Computed values

Co substituting for Si at the coincidence interface of B20 CoSi(001) with bcc Ta(110), one antisite per 1.15 nm² of interface, 6:15 surface-cell match, rotation angle 1°, Ta under 2.7% and -3.2% in-plane strain; RPBE (remark: the same calculation in r2SCAN missed its lab check; an idealized interface, with no sites tried inside the Ta; a lower structure may exist; the interface was relaxed in a higher electronic state; the host has moments that may be an artifact; the conductor would break within itself first); Rice-Wang change in the work of separation per antisite atom (negative if embrittling) (antisite atom on the Ta fracture surface): 1.42 eV
Ge, Ir_Ge defect; DD-RSH-CAM (remark: a further charge may be stable; this method missed its lab check); lowest stable charge: -1 e
gaseous ScI(OH), name: hydroxoiodoscandium; ωB97M-V//ωB97X-D3(BJ) (remark: not checked against measurements); adiabatic electron affinity: 1.14 eV
O vacancy (V_O) in an MIM stack of amorphous Al₂O₃ with Mo(110) electrodes, distance to the outermost electrode plane 3.3 Å, interface 2, in am-Al₂O₃, coordination 3 Al, sheet density 8.9×10¹³ cm⁻²; r2SCAN (remark: one site in one model); number of Bader electrons that the electrode gains from the defect: 0.91; shortest distance across the vacancy, Al-Al: 3.02 Å
Co/Si-terminated CoSi(100) with adsorbed Co(CO)₃(NO); detailed balance with unit sticking on optB88-vdW//rev-vdW-DF2 (remark: the same calculation in rev-vdW-DF2 missed its lab check on binding energies; a pose with a barely broken bond is lower; some starts fell apart, so it may be short-lived); log10 of the desorption rate constant in s⁻¹ (200 °C): -1.1; log10 of the desorption rate constant in s⁻¹ (300 °C): 2.3; log10 of the desorption rate constant in s⁻¹ (400 °C): 4.8
amorphous SiO₂ with 4.1 OH groups/nm², C atom (bonded to 3 H and Al; one of 2 alike) of intact adsorbed AlMe2(OiPr), θ = 0.69 nm⁻²; PBEsol ΔSCF on r2SCAN+rVV10 geometries (remark: its lab check passed, but had no case like this; one small patch, and a learned potential made the glass; the surface is metastable, as it has a lower form; at best metastable, as a reacted form is lower); core-level C 1s binding energy (from the vacuum level of the adsorbate-free surface, calibrated to one measured line): 288.95 eV
the gas-phase dissociation WH2Cl → WH2 + Cl; r2SCAN-D4//ωB97X-D3(BJ) (remark: not checked against measurements); bond dissociation energy at 0 K: 4.51 eV
a-InGaZnO (In:Ga:Zn = 2:1:2), O atom (bonded to 3 In at 2.09 to 2.23 Å), quenched sample no. 1, free of defects; LAK on r2SCAN geometries (remark: such values missed their lab check; a learned potential made the glass); quadrupole coupling C_Q of ¹⁷O: 4.82 MHz
scission of the Si-N bond of Si(OH)₃-NHSiH₃ (a Si3N4 model cluster) by H₂PO₄⁻ in aqueous solution, 1 M etchant, 3 more waters treated explicitly, associative channel; LC-ωPBE-D3(BJ)/SMD//B3LYP-D4 (remark: this method missed its lab check); Gibbs energy of the reactant complex relative to the separated reactants (25 °C): 3.3 kJ/mol; Gibbs energy of the first transition state relative to the separated reactants (Si-O forms and H transfer, 25 °C): 58.0 kJ/mol; Gibbs energy of the intermediate relative to the separated reactants (adduct, 25 °C): -2.5 kJ/mol; Gibbs energy of the second transition state relative to the separated reactants (Si-N breaks, 25 °C): 6.9 kJ/mol; Gibbs energy of the product complex relative to the separated reactants (25 °C): -28.6 kJ/mol
Sn substituting for Al at the Σ3 (112)[11̄0] symmetric tilt grain boundary in NiAl with the CsCl structure, X_Al substitutional at the GB, distance to GB plane 3.6 Å, one X atom per 0.80 nm²; r2SCAN (remark: not checked against measurements); segregation energy from a substitutional site in bulk NiAl (negative if bound): 0.03 eV
a-InGaZnO₄ model prepared by cooling at 270 K/ps, Ga atom (bonded to 4 O; 3.57 Å from the defect) at an O vacancy holding one H (charge +1; as H on metal; the missing O was bonded to 2 In and 2 Zn; nearest metals Zn at 2.0 Å, Zn at 2.0 Å, In at 2.1 Å, Zn at 3.2 Å and Ga at 3.3 Å); r2SCAN (remark: such values missed their lab check; a learned potential made the glass; includes a lasting rearrangement of the glass); quadrupole coupling C_Q of ⁷¹Ga: 12.1 MHz; field-gradient asymmetry η: 0.66
amorphous Al₂O₃ with 7.2 OH groups/nm², surface O atom (bonded to 3 Al, and to In of the adsorbate; 1.7 Å below the adsorbate-free surface's top heavy atom) beside reacted InMe3 (split into C2H6In (on O) and CH3 (on Al)), θ = 0.90 nm⁻²; r2SCAN+rVV10 (remark: one small patch, and a learned potential made the glass; the surface is metastable, as it has a lower form; other products may be lower); shortest bond length O-Al: 1.83 Å; longest bond length O-Al: 1.97 Å; bond length O-In (to the adsorbate): 2.43 Å
elementary step cyclo[C(CH₂CH₃)(SiI)CHCHCHCH]* ⟶ cyclo[C(CH₂CH₃)(Si)CHCHCHCH]* + I* on the Ru/Si-terminated (110) facet of RuSi in the CsCl structure; optB88-vdW//rev-vdW-DF2 (remark: the same calculation in rev-vdW-DF2 missed its lab check; close to its periodic image, so may depend on the cell's size; DFT didn't follow the whole path); activation barrier from the adsorbed reactant: 0.26 eV
clean (111) surface of rhodium, Cl atom (bonded to Si; one of 2 alike) of intact adsorbed Si2Cl6, θ = 1.01 nm⁻²; PBEsol ΔSCF on r2SCAN+rVV10 geometries (remark: not checked against measurements; at best metastable, as a reacted form is lower; a charge-transfer final state, so the main line may lie higher); core-level Cl 2p3/2 binding-energy shift (relative to Cl bonded to Si in gaseous Si2Cl6, after adding the adsorbate-free surface's work function): -1.46 eV
octafluorocyclobutane adsorbed on bare Ir(111), molecular adsorption, coverage 0.98 nm⁻²; rev-vdW-DF2 (remark: the same calculation in r2SCAN+rVV10 missed its lab check); adsorption energy (negative if bound): -0.29 eV
isolated system of one neutral lanthanum atom and one neutral gold atom, b = 0 trajectory on the lowest electronic state found, as a function of relative translational energy; scalar-relativistic Hartree-Fock (remark: not checked against measurements); distance of closest approach (at 1000 eV): 0.782 Å; distance of closest approach (at 3000 eV): 0.576 Å
perovskite SrTiO3 with 3 Ba for Sr in 4 formula units, lowest arrangement found, (001) film at -3% biaxial strain, space group P4mm, pseudocubic axes a ≤ b; PBEsol (remark: not checked against measurements; for one orientation of the dopants; omits the quantum motion that keeps real SrTiO3 non-polar; includes local shifts around the defects); mean polar displacement of Ti along a: 0.000 Å; mean polar displacement of Ti along b: 0.000 Å; mean polar displacement of Ti along c: 0.229 Å
gas-phase reaction GeCl3(NEt2) → GeHCl3 + EtN=CHMe; transition-state theory on ωB97M-V//PBE0-D3(BJ) (remark: not checked against measurements); log10 of the high-pressure rate constant in s⁻¹ (200 °C): -17.4; log10 of the high-pressure rate constant in s⁻¹ (300 °C): -12.1; log10 of the high-pressure rate constant in s⁻¹ (400 °C): -8.3
periodic (111) heterostructure of alternating SrTiO₃ and CaTiO₃ perovskite layers, cation planes per layer: 1 and 3 alternating, stress: 0, space group: P21, axes: pseudocubic, a ≤ b ≤ c; PBEsol on r2SCAN+rVV10 geometries (remark: not checked against measurements); mean Born effective charge of Ti along a: 7.07 e; mean Born effective charge of Ti along b: 6.95 e; mean Born effective charge of Ti along c: 6.95 e; mean Born effective charge of O along a: -3.17 e; mean Born effective charge of O along b: -3.14 e; mean Born effective charge of O along c: -3.14 e
BBr₃ + SiH₄ → BBr₂SiH₃ + HBr (silylation, gas phase); transition-state theory with Eckart tunneling on ωB97M-V//ωB97X-D3(BJ) (remark: not checked against measurements); log10 of the rate constant in cm³ molecule⁻¹ s⁻¹ (100 °C, high-pressure limit): -34.8; log10 of the rate constant in cm³ molecule⁻¹ s⁻¹ (200 °C, high-pressure limit): -30.1; log10 of the rate constant in cm³ molecule⁻¹ s⁻¹ (300 °C, high-pressure limit): -27.0; log10 of the rate constant in cm³ molecule⁻¹ s⁻¹ (400 °C, high-pressure limit): -24.8
the aqueous conversion of [Au(HSO4)(OH)(H2O)2]⁺ (square planar, singlet, ligand bound by 1 sulfuryl O, protonated at sulfuryl O) to [Au(SO4)(H2O)2]⁺ (square planar, singlet, ligand bound by 2 sulfuryl O), balanced by liquid water; ligand, in any protonation state: sulfate; ωB97M-V/SMD//B3LYP-D4 with no outer waters (remark: not checked against measurements); standard Gibbs energy change at 25 °C: 8.9 kJ/mol
Si, Irᵢ defect, μ_tot(q = +1) = 0 μB, μ_tot(q = 0) = 1 μB; DD-r2SCAN (remark: the spin is unsure; such values missed their lab check); emission width at 0 K (electron capture at charge +1): 0.09 eV; emission width at 0 K (hole capture at charge 0): 0.08 eV
gallium zinc oxide (amorphous, 1 Ga per 1 Zn), O atom (bonded to 1 Ga and 2 Zn; 2.89 Å from the defect) at interstitial H (charge -1; as H on metal; nearest metals Ga at 1.6 Å, Zn at 2.4 Å, Ga at 3.0 Å, Ga at 3.2 Å and Zn at 3.3 Å); LAK on r2SCAN geometries (remark: such values missed their lab check; a learned potential made the glass; usually not the lowest form at this charge); quadrupole coupling C_Q of ¹⁷O: 2.33 MHz
BF3 adsorbed on Si0.5Ge0.5(100)-(2×1), with one Cl on each dimer atom, coverage 0.82 per nm², intact; r2SCAN+rVV10 (remark: one random arrangement of the alloy); net Bader charge on the adsorbate: -0.03 e; vacuum level shift on adsorption: 0.07 eV